When the reaction cyclo[C(CH)CHCHCHCH]* → cyclo[CCHCHCHCH]* + CH* on Ni-terminated δ-Ni2Si(100) (axes b < a < c) is calculated with rev-vdW-DF2 (remark: this method missed its lab check), the activation barrier from the adsorbed reactant is 1.98 eV.

We ran r2SCAN+rVV10//rev-vdW-DF2 on the reaction Ti(N(CH3)2)3(NH3)(Cp)* → Ti(N(CH3)2)3(Cp)* + NH3* on N/Ti-terminated TiN(100) (remark: the same calculation in rev-vdW-DF2 missed its lab check; only an estimate, as no saddle converged; the top lies below the separated reactants or products) and found that its activation barrier from the adsorbed reactant is 0.26 eV.